Relaxed structures from a DFT study of a Si vacancy near the interface of Al2O3 on Si(001)

They can include metastable forms and reference structures, such as a clean host or a free molecule. Learned potentials proposed many of the starting structures, and made any amorphous part.

A periodic cell (Al54H4O93Si103, charge -1, net moment 1 μB), relaxed in r2SCAN:
254
Lattice="10.8885 0 0 0 10.8885 0 0.0498 0.3116 31.9149" pbc="T T T"
O 1.45 4.252 0.02
O 4.039 7.111 0.092
Si 0.239 5.304 0.526
Si 5.105 5.938 0.534
Si 6.002 10.442 0.498
Si 8.375 2.588 0.553
Si 7.729 8.776 0.644
Si 10.697 0.446 0.69
Si 2.563 3.209 0.705
Si 3.046 8.265 0.716
Si 6.879 1.348 1.845
Si 1.383 6.968 1.806
Si 9.566 4.178 1.88
Si 6.801 6.987 1.852
Si 9.482 9.707 1.891
Si 1.431 1.566 1.962
Si 4.103 4.375 1.991
Si 4.312 9.689 2.006
Si 5.536 2.874 3.133
Si 2.842 0.169 3.235
Si 8.207 5.604 3.176
Si 0.018 8.309 3.162
Si 0.008 2.873 3.335
Si 2.709 5.69 3.339
Si 8.206 0.149 3.374
Si 5.543 8.284 3.392
Si 1.397 9.665 4.519
Si 4.182 1.578 4.558
Si 6.862 4.238 4.565
Si 9.553 6.965 4.586
Si 9.579 1.515 4.708
Si 1.383 4.263 4.664
Si 4.104 6.999 4.718
Si 6.872 9.656 4.739
Si 0.108 0.119 5.968
Si 5.451 0.193 5.993
Si 2.788 2.862 5.955
Si 8.196 2.897 6.005
Si 0.031 5.63 6.006
Si 5.484 5.575 5.98
Si 8.249 8.303 6.047
Si 2.73 8.412 6.01
Si 1.7 1.248 7.3
Si 4.136 4.206 7.342
Si 6.831 1.53 7.368
Si 9.616 4.199 7.362
Si 1.397 7.011 7.37
Si 6.794 6.986 7.362
Si 9.645 9.671 7.368
Si 3.832 10.023 7.365
Si 8.238 0.147 8.686
Si 0.187 2.711 8.667
Si 5.397 2.797 8.748
Si 2.779 5.597 8.677
Si 8.209 5.592 8.734
Si 5.329 8.468 8.678
Si 0.152 8.424 8.788
Si 3.964 1.308 9.974
Si 1.423 4.197 10.019
Si 6.822 4.194 10.046
Si 9.602 7.009 10.032
Si 6.844 9.68 10.033
Si 1.597 9.867 10.048
Si 9.613 1.474 10.083
Si 4.112 6.975 10.065
Si 0.044 5.596 11.349
Si 5.487 0.175 11.358
Si 2.75 2.785 11.359
Si 8.186 2.841 11.414
Si 5.529 5.608 11.414
Si 2.722 8.316 11.418
Si 8.206 8.312 11.42
Si 0.062 10.978 11.468
Si 4.158 4.147 12.658
Si 9.538 4.277 12.694
Si 4.186 9.658 12.678
Si 1.388 1.507 12.809
Si 6.828 1.469 12.819
Si 1.38 6.917 12.77
Si 6.899 6.952 12.837
Si 9.518 9.672 12.842
Si 2.817 5.491 13.985
Si 5.452 2.853 14.149
Si 10.835 2.932 14.058
Si 5.526 8.399 14.108
Si 2.853 10.975 14.054
Si 8.27 5.558 14.216
Si 10.866 8.253 14.158
Si 8.142 11.019 14.272
Si 4.143 6.94 15.253
Si 1.44 4.18 15.359
Si 1.432 9.653 15.359
Si 4.101 1.461 15.549
Si 9.493 1.641 15.523
Si 6.825 4.182 15.528
Si 9.589 6.925 15.686
Si 6.762 9.665 15.721
Si 0.465 0.592 16.408
Si 2.161 2.274 16.561
Si 5.681 5.884 16.644
Si 2.666 8.116 16.609
Si 0.515 5.791 16.754
Si 7.949 2.716 17.038
Si 7.963 8.081 17.034
Si 5.584 0.416 17.089
O 1.567 7.001 17.185
O 6.837 6.887 17.314
O 6.956 1.372 17.518
H 0.163 0.318 17.846
H 4.889 5.338 17.764
O 3.589 8.705 17.789
O 2.195 2.348 18.232
O 0.425 5.023 18.207
O 8.507 8.731 18.412
O 8.271 3.338 18.476
O 5.184 0.368 18.738
Al 1.075 3.617 19.235
Al 1.609 0.845 19.268
O 1.513 10.018 19.289
Al 7.015 0.884 19.4
Al 3.727 8.27 19.449
O 8.779 0.606 19.604
O 2.518 4.667 19.576
O 5.429 7.619 19.601
O 0.344 2.049 19.682
Al 1.169 6.042 19.731
O 5.445 4.687 19.832
O 7.929 5.615 19.858
Al 8.645 9.634 19.933
Al 6.267 6.162 20.013
O 2.254 7.467 20.01
Al 7.616 3.777 20.136
O 10.697 7.2 20.09
O 6.579 2.285 20.324
O 6.906 10.165 20.328
Al 4.432 0.204 20.415
Al 0.862 8.772 20.354
O 2.887 1.047 20.505
Al 9.829 1.604 20.622
Al 3.918 4.421 20.562
O 0.305 4.671 20.58
Al 9.125 6.635 20.697
O 4.279 9.396 20.707
O 10.174 9.623 20.805
Al 6.021 8.71 20.974
O 8.084 8.107 21.092
O 9.068 3.137 21.158
O 4.137 3.032 21.626
O 6.114 6.614 21.777
O 5.219 0.727 21.931
O 10.611 0.931 22.042
O 3.415 5.491 21.993
Al 2.819 1.897 22.056
Al 5.852 2.495 22.065
O 6.93 4.052 22.058
Al 10.439 4.436 22.136
O 1.382 9.208 22.113
O 9.09 5.693 22.229
O 1.531 3.103 22.382
Al 10.649 10.034 22.513
Al 4.659 6.463 22.742
O 6.217 9.133 22.744
O 7.369 1.665 22.91
Al 8.214 8.442 22.89
Al 6.669 10.927 22.908
Al 8.328 3.116 22.967
Al 2.18 4.639 22.965
O 0.726 5.599 23.058
Al 7.227 5.574 23.092
O 10.002 8.302 23.181
O 2.185 0.883 23.335
O 3.986 7.958 23.264
O 8.353 10.214 23.255
O 10.073 3.171 23.441
Al 2.433 8.766 23.409
Al 0.434 1.812 23.503
Al 10.911 6.987 23.945
O 5.297 2.728 23.97
O 5.491 5.57 23.983
O 7.66 7.146 23.959
O 10.757 10.817 24.244
O 7.957 4.348 24.308
Al 4.987 9.173 24.279
O 3 4.124 24.418
O 5.737 10.825 24.505
O 1.47 7.838 24.574
Al 4.757 4.205 24.705
O 3.207 9.75 24.732
Al 9.141 10.485 24.838
Al 2.15 0.447 25.091
Al 5.081 1.422 25.095
O 1.047 2.062 25.29
O 10.254 6.16 25.357
Al 8.876 5.06 25.592
Al 7.406 7.677 25.647
O 5.717 8.286 25.648
O 3.452 1.576 25.709
O 8.558 9.048 25.703
Al 2.318 3.17 25.852
O 8.563 0.613 26.185
Al 2.012 8.445 26.194
O 7.724 6.095 26.445
O 1.44 10.226 26.437
O 4.494 4.344 26.484
O 1.854 4.926 26.526
O 5.883 2.021 26.567
O 9.879 4.222 26.81
O 3.477 7.439 26.761
Al 0.29 5.747 26.91
Al 3.39 5.704 27.063
Al 7.364 1.377 27.181
O 0.808 7.525 27.178
Al 5.191 8.111 27.419
Al 8.232 9.755 27.366
O 2.729 2.904 27.741
Al 4.729 2.869 27.68
O 7.257 8.289 27.682
Al 0.415 10.862 27.75
Al 9.683 2.981 27.999
O 9.941 9.724 27.958
O 7.97 2.654 28.18
Al 7.622 6.589 28.172
O 7.058 10.891 28.216
O 10.62 1.52 28.339
O 5.661 6.544 28.265
O 4.69 9.433 28.374
O 9.448 6.885 28.521
Al 10.651 8.133 28.48
O 0.529 5.228 28.677
O 4.432 1.358 28.77
O 3.321 5.282 28.848
Al 1.913 4.196 28.907
O 1.804 10.941 28.934
Al 2.703 1.545 28.951
O 5.606 3.782 28.956
Al 5.457 10.759 29.124
O 7.968 5.227 29.293
Al 5.007 5.406 29.424
Al 7.288 3.642 29.535
Al 9.823 5.413 29.619
O 9.918 3.521 29.682
O 1.65 2.688 29.906
O 0.577 8.585 29.878
Al 10.85 2.077 30.197
Al 1.406 9.946 30.383
O 5.706 10.931 30.839
O 0.394 0.428 31.034
O 5.533 5.565 31.037
O 7.546 3.165 31.153
O 10.301 6.025 31.162
H 8.194 8.708 31.172
H 3.438 2.904 31.541
O 2.636 9.627 31.495
O 9.796 1.996 31.877

A periodic cell (Al54H4O93Si103, charge -1, net moment 1 μB), relaxed in r2SCAN:
254
Lattice="10.8885 0 0 0 10.8885 0 0.0498 0.3116 31.9149" pbc="T T T"
O 1.491 4.232 0.053
O 4.066 7.075 0.133
Si 6.048 10.422 0.527
Si 8.402 2.564 0.582
Si 0.272 5.274 0.559
Si 5.138 5.902 0.556
Si 10.737 0.425 0.707
Si 2.599 3.172 0.721
Si 7.779 8.754 0.671
Si 3.069 8.227 0.753
Si 6.939 1.313 1.907
Si 9.612 4.136 1.917
Si 1.424 6.921 1.871
Si 6.843 6.957 1.856
Si 9.549 9.677 1.913
Si 1.469 1.536 1.988
Si 4.152 4.313 2.008
Si 4.337 9.678 2.012
Si 5.559 2.816 3.192
Si 8.246 5.576 3.183
Si 0.083 8.303 3.223
Si 2.879 0.148 3.274
Si 8.319 0.127 3.421
Si 0.061 2.831 3.38
Si 2.751 5.595 3.374
Si 5.576 8.269 3.379
Si 4.183 1.536 4.649
Si 6.912 4.196 4.567
Si 9.601 6.932 4.59
Si 1.455 9.678 4.612
Si 1.448 4.161 4.749
Si 4.146 6.953 4.684
Si 6.93 9.63 4.714
Si 9.713 1.462 4.813
Si 5.535 5.559 5.946
Si 5.535 0.149 5.996
Si 8.256 2.865 6.006
Si 0.067 5.582 6.003
Si 2.782 8.325 6.006
Si 8.283 8.273 6.024
Si 2.797 2.748 6.143
Si 0.273 0.13 6.185
Si 4.161 4.251 7.315
Si 6.891 6.9 7.336
Si 4.153 9.687 7.322
Si 6.864 1.535 7.366
Si 9.644 4.18 7.374
Si 1.399 6.98 7.366
Si 9.63 9.665 7.355
Si 1.797 1.244 7.861
Si 8.243 0.154 8.688
Si 5.472 2.908 8.696
Si 2.779 5.597 8.678
Si 8.244 5.551 8.722
Si 0.047 8.335 8.746
Si 5.494 8.299 8.671
Si 0.134 2.778 8.756
Si 3.858 1.532 9.694
Si 1.386 9.885 9.86
Si 9.528 7.005 10.045
Si 6.822 9.704 10.013
Si 9.546 1.522 10.112
Si 1.373 4.284 10.056
Si 6.825 4.253 10.06
Si 4.099 6.986 10.052
Si 5.327 0.23 11.164
Si 2.723 2.849 11.315
Si 2.673 8.42 11.28
Si 10.894 0.116 11.433
Si 8.128 2.877 11.431
Si 5.495 5.642 11.42
Si 10.882 5.657 11.373
Si 8.164 8.354 11.421
Si 4.122 4.184 12.65
Si 4.12 9.726 12.588
Si 6.703 1.487 12.727
Si 9.498 4.309 12.698
Si 1.352 7.015 12.711
Si 1.367 1.531 12.753
Si 6.865 6.99 12.833
Si 9.48 9.704 12.833
Si 2.775 5.559 13.938
Si 10.813 2.954 14.023
Si 5.472 8.462 14.042
Si 2.815 11.012 14.02
Si 5.402 2.877 14.132
Si 10.84 8.301 14.146
Si 8.059 0.169 14.203
Si 8.232 5.591 14.218
Si 4.106 7 15.207
Si 1.408 4.223 15.321
Si 1.403 9.697 15.348
Si 4.06 1.484 15.532
Si 9.437 1.672 15.466
Si 6.778 4.207 15.517
Si 9.566 6.959 15.671
Si 6.715 9.7 15.679
Si 0.41 0.631 16.377
Si 2.118 2.307 16.532
Si 5.638 5.933 16.609
Si 2.64 8.153 16.592
Si 0.49 5.82 16.737
Si 7.917 2.741 17.016
Si 7.931 8.119 17.002
Si 5.555 0.44 17.071
O 1.546 7.03 17.157
O 6.806 6.922 17.273
O 6.933 1.391 17.5
H 4.827 5.416 17.732
H 0.116 0.359 17.817
O 3.573 8.718 17.778
O 2.16 2.366 18.205
O 0.419 5.047 18.19
O 8.467 8.767 18.384
O 8.26 3.347 18.457
O 5.172 0.377 18.725
Al 1.05 3.631 19.222
Al 1.594 0.862 19.252
O 1.481 10.037 19.27
Al 7.001 0.892 19.384
Al 3.72 8.272 19.435
O 8.765 0.614 19.592
O 2.494 4.672 19.58
O 5.422 7.624 19.593
O 0.332 2.06 19.681
Al 1.151 6.054 19.722
O 5.418 4.698 19.812
O 7.915 5.618 19.849
Al 8.629 9.642 19.92
Al 6.252 6.162 20.012
O 2.239 7.478 19.992
Al 7.616 3.778 20.124
O 10.68 7.213 20.077
O 6.567 2.294 20.311
Al 0.847 8.786 20.341
O 6.892 10.176 20.325
Al 4.422 0.209 20.404
O 2.877 1.058 20.487
Al 9.818 1.602 20.617
Al 3.9 4.428 20.558
O 0.272 4.685 20.562
Al 9.114 6.636 20.69
O 4.266 9.402 20.694
O 10.156 9.631 20.799
Al 6.011 8.716 20.965
O 8.072 8.111 21.081
O 9.058 3.136 21.15
O 4.127 3.039 21.622
O 6.105 6.615 21.773
O 5.207 0.732 21.923
O 10.6 0.933 22.04
Al 2.808 1.902 22.044
O 3.406 5.496 21.992
Al 5.843 2.499 22.057
O 6.921 4.056 22.052
Al 10.433 4.439 22.13
O 1.372 9.21 22.104
O 9.079 5.695 22.224
O 1.52 3.112 22.371
Al 10.637 10.035 22.509
Al 4.652 6.464 22.741
O 6.209 9.135 22.736
O 7.361 1.665 22.896
Al 8.204 8.442 22.884
Al 6.66 10.928 22.899
Al 8.32 3.118 22.959
Al 2.175 4.641 22.967
O 0.719 5.602 23.049
Al 7.221 5.575 23.091
O 9.994 8.298 23.176
O 2.175 0.89 23.325
O 3.98 7.958 23.262
O 8.346 10.213 23.255
O 10.066 3.173 23.434
Al 2.425 8.767 23.401
Al 0.428 1.814 23.499
Al 10.903 6.985 23.944
O 5.296 2.729 23.97
O 5.485 5.571 23.981
O 7.651 7.148 23.958
O 10.754 10.814 24.241
O 7.952 4.347 24.305
Al 4.982 9.173 24.279
O 2.996 4.125 24.42
O 5.734 10.825 24.499
O 1.465 7.837 24.57
Al 4.756 4.205 24.706
O 3.2 9.754 24.72
Al 9.137 10.483 24.838
Al 2.144 0.443 25.083
Al 5.082 1.422 25.095
O 1.044 2.061 25.287
O 10.258 6.144 25.355
Al 8.876 5.048 25.594
O 3.449 1.57 25.699
Al 7.405 7.674 25.651
O 5.714 8.29 25.654
O 8.559 9.044 25.703
Al 2.323 3.159 25.853
O 8.561 0.61 26.187
Al 2.006 8.436 26.194
O 7.731 6.09 26.449
O 1.442 10.22 26.441
O 4.501 4.341 26.487
O 1.86 4.912 26.541
O 5.885 2.014 26.572
O 9.877 4.209 26.817
O 3.477 7.437 26.769
Al 0.291 5.732 26.913
Al 3.398 5.7 27.07
Al 7.367 1.371 27.19
O 0.804 7.512 27.174
Al 5.199 8.109 27.433
Al 8.237 9.748 27.368
O 2.748 2.89 27.744
Al 4.74 2.864 27.691
O 7.263 8.279 27.682
Al 0.427 10.85 27.765
Al 9.688 2.972 28.015
O 9.945 9.716 27.958
O 7.975 2.642 28.2
Al 7.63 6.578 28.181
O 7.066 10.883 28.223
O 5.667 6.537 28.273
O 10.631 1.509 28.351
O 4.708 9.421 28.408
O 9.45 6.878 28.545
Al 10.653 8.125 28.479
O 0.531 5.217 28.681
O 4.448 1.349 28.789
Al 1.921 4.187 28.901
O 3.33 5.274 28.853
O 1.824 10.929 28.943
Al 2.718 1.536 28.962
O 5.619 3.774 28.967
Al 5.478 10.752 29.152
O 7.979 5.215 29.308
Al 5.015 5.397 29.433
Al 7.299 3.63 29.564
Al 9.835 5.403 29.643
O 9.929 3.508 29.699
O 1.661 2.684 29.906
O 0.589 8.581 29.869
Al 10.866 2.064 30.211
Al 1.43 9.927 30.394
O 5.758 10.931 30.865
O 0.432 0.419 31.047
O 5.548 5.542 31.047
O 7.571 3.155 31.184
O 10.335 5.994 31.191
H 8.253 8.702 31.197
H 3.451 2.863 31.541
O 2.632 9.568 31.523
O 9.819 1.969 31.896

A periodic cell (Al54H4O93Si103, charge -1, net moment 1 μB), relaxed in r2SCAN:
254
Lattice="10.8885 0 0 0 10.8885 0 0.0498 0.3116 31.9149" pbc="T T T"
O 1.43 4.277 0.072
O 4.017 7.131 0.135
Si 5.992 10.462 0.528
Si 8.361 2.612 0.579
Si 0.219 5.333 0.56
Si 5.089 5.959 0.566
Si 10.69 0.477 0.72
Si 7.727 8.803 0.697
Si 2.548 3.245 0.758
Si 3.028 8.289 0.757
Si 6.846 1.383 1.875
Si 9.547 4.205 1.91
Si 1.365 7.004 1.855
Si 6.78 7.015 1.89
Si 9.478 9.75 1.943
Si 1.421 1.589 2.002
Si 4.084 4.412 2.049
Si 4.297 9.718 2.041
Si 5.491 2.886 3.198
Si 8.184 5.627 3.203
Si 0.027 8.365 3.226
Si 2.835 0.2 3.283
Si 8.178 0.192 3.407
Si 10.883 2.9 3.368
Si 2.695 5.744 3.396
Si 5.521 8.315 3.435
Si 6.829 4.264 4.59
Si 9.539 7.001 4.595
Si 1.418 9.723 4.613
Si 4.138 1.584 4.66
Si 9.546 1.554 4.742
Si 1.381 4.288 4.696
Si 4.089 7.055 4.795
Si 6.843 9.701 4.776
Si 0.066 0.169 6.013
Si 2.765 2.92 6.043
Si 8.146 2.931 6.034
Si 5.46 5.581 6.022
Si 0.011 5.664 6.002
Si 8.222 8.323 6.048
Si 5.464 0.23 6.089
Si 2.756 8.487 6.135
Si 9.508 4.316 7.347
Si 1.388 1.548 7.406
Si 4.181 4.183 7.438
Si 1.403 7.006 7.373
Si 6.805 6.983 7.373
Si 9.602 9.694 7.366
Si 6.802 1.596 7.46
Si 4.069 9.922 7.591
Si 8.224 0.165 8.7
Si 10.848 2.912 8.67
Si 2.779 5.594 8.685
Si 8.172 5.635 8.738
Si 0.052 8.348 8.734
Si 5.454 8.374 8.741
Si 5.366 2.755 8.954
Si 2.695 0.48 9.082
Si 1.435 4.161 9.988
Si 6.839 4.213 10.044
Si 9.562 1.51 10.1
Si 4.125 6.943 10.082
Si 9.592 6.965 10.055
Si 1.369 9.704 10.121
Si 6.886 9.687 10.072
Si 2.821 2.469 10.964
Si 5.53 0.301 11.257
Si 8.176 2.866 11.44
Si 0.086 5.566 11.356
Si 5.515 5.56 11.426
Si 2.765 8.315 11.422
Si 8.217 8.283 11.451
Si 10.865 10.991 11.503
Si 4.13 3.95 12.47
Si 4.232 9.745 12.589
Si 1.447 1.487 12.7
Si 9.56 4.274 12.699
Si 6.857 1.444 12.816
Si 1.409 6.897 12.759
Si 6.886 6.923 12.838
Si 9.505 9.631 12.88
Si 2.844 5.374 13.869
Si 10.885 2.901 14
Si 2.868 10.972 14.009
Si 5.445 2.822 14.097
Si 5.517 8.413 14.052
Si 8.275 5.544 14.216
Si 10.897 8.227 14.165
Si 8.153 11 14.288
Si 4.154 6.88 15.145
Si 1.466 4.148 15.322
Si 1.473 9.635 15.334
Si 4.116 1.444 15.522
Si 9.535 1.621 15.497
Si 6.815 4.153 15.494
Si 9.6 6.902 15.682
Si 6.754 9.64 15.704
Si 0.498 0.564 16.396
Si 2.183 2.251 16.544
Si 2.697 8.057 16.547
Si 5.682 5.869 16.599
Si 0.532 5.758 16.724
Si 7.963 2.7 17.008
Si 7.963 8.059 17.02
Si 5.597 0.402 17.068
O 1.585 6.97 17.14
O 6.835 6.863 17.285
O 6.98 1.349 17.494
H 4.856 5.353 17.711
O 3.634 8.623 17.73
H 0.19 0.289 17.833
O 2.213 2.337 18.216
O 0.45 5 18.183
O 8.275 3.33 18.446
O 8.503 8.715 18.398
O 5.196 0.363 18.717
Al 1.094 3.6 19.22
Al 1.631 0.832 19.252
O 1.559 10 19.274
Al 7.032 0.876 19.38
Al 3.743 8.258 19.411
O 8.795 0.595 19.589
O 2.532 4.654 19.568
O 5.449 7.613 19.588
O 0.363 2.031 19.669
Al 1.185 6.028 19.712
O 5.456 4.683 19.81
O 7.945 5.607 19.843
Al 8.659 9.623 19.917
Al 6.283 6.155 20.001
O 2.271 7.454 19.983
Al 7.632 3.767 20.113
O 10.714 7.188 20.074
O 6.593 2.277 20.307
Al 0.887 8.76 20.338
O 6.919 10.159 20.312
Al 4.447 0.199 20.397
O 2.903 1.044 20.494
Al 9.845 1.592 20.608
Al 3.934 4.416 20.552
O 0.318 4.658 20.562
Al 9.14 6.629 20.683
O 4.29 9.39 20.674
O 10.197 9.616 20.782
Al 6.029 8.709 20.957
O 9.08 3.126 21.139
O 8.101 8.103 21.081
O 4.155 3.028 21.618
O 6.129 6.604 21.767
O 5.23 0.721 21.918
O 10.624 0.921 22.032
Al 2.839 1.888 22.049
O 6.944 4.046 22.046
O 3.43 5.485 21.985
Al 5.867 2.489 22.053
Al 10.453 4.433 22.121
O 1.399 9.194 22.102
O 9.104 5.688 22.216
O 1.551 3.096 22.377
Al 10.666 10.024 22.5
Al 4.673 6.459 22.733
O 6.224 9.129 22.729
O 7.38 1.66 22.9
Al 8.224 8.437 22.879
Al 6.677 10.922 22.901
Al 8.342 3.111 22.952
Al 2.195 4.634 22.959
O 0.739 5.595 23.046
Al 7.24 5.569 23.083
O 10.014 8.296 23.168
O 2.199 0.875 23.327
O 3.997 7.954 23.257
O 8.36 10.207 23.253
O 10.087 3.165 23.422
Al 2.442 8.757 23.407
Al 0.45 1.809 23.489
Al 10.921 6.981 23.937
O 5.309 2.725 23.969
O 5.504 5.566 23.975
O 7.671 7.142 23.951
O 10.771 10.808 24.236
O 7.974 4.344 24.298
Al 4.995 9.169 24.274
O 3.009 4.13 24.421
O 5.741 10.823 24.496
O 1.478 7.833 24.573
Al 4.769 4.204 24.704
O 3.21 9.74 24.734
Al 9.153 10.479 24.833
Al 2.157 0.443 25.087
Al 5.091 1.421 25.095
O 1.057 2.061 25.28
O 10.268 6.154 25.352
Al 8.886 5.059 25.589
Al 7.417 7.676 25.641
O 5.727 8.285 25.644
O 3.459 1.573 25.701
O 8.574 9.041 25.7
Al 2.33 3.164 25.85
O 8.561 0.604 26.183
Al 2.021 8.448 26.193
O 7.736 6.096 26.444
O 1.452 10.232 26.447
O 4.51 4.346 26.485
O 1.866 4.919 26.545
O 5.889 2.018 26.572
O 9.887 4.224 26.812
O 3.488 7.442 26.762
Al 0.298 5.75 26.912
Al 3.408 5.707 27.064
Al 7.373 1.377 27.187
O 0.816 7.528 27.178
Al 5.207 8.118 27.423
Al 8.242 9.76 27.36
O 2.745 2.9 27.741
Al 4.744 2.875 27.69
O 7.263 8.293 27.676
Al 0.427 10.871 27.762
Al 9.69 2.991 28.01
O 9.95 9.733 27.955
O 7.977 2.66 28.185
Al 7.63 6.594 28.172
O 7.071 10.895 28.228
O 10.63 1.532 28.349
O 5.671 6.549 28.273
O 4.706 9.439 28.38
O 9.453 6.897 28.529
Al 10.659 8.143 28.48
O 0.53 5.236 28.682
O 4.446 1.366 28.787
O 3.332 5.287 28.847
Al 1.921 4.204 28.886
Al 2.715 1.556 28.967
O 5.616 3.793 28.969
O 1.809 10.957 28.956
Al 5.47 10.762 29.141
O 7.975 5.237 29.301
Al 5.013 5.417 29.44
Al 7.3 3.648 29.544
Al 9.83 5.427 29.633
O 9.919 3.532 29.694
O 1.66 2.709 29.91
O 0.578 8.607 29.879
Al 10.859 2.096 30.213
Al 1.397 9.966 30.406
O 5.708 10.929 30.861
O 0.388 0.453 31.061
O 5.508 5.59 31.063
O 7.545 3.183 31.168
O 10.301 6.044 31.178
H 8.201 8.732 31.228
O 2.613 9.644 31.531
H 3.426 2.948 31.591
O 9.787 2.023 31.908
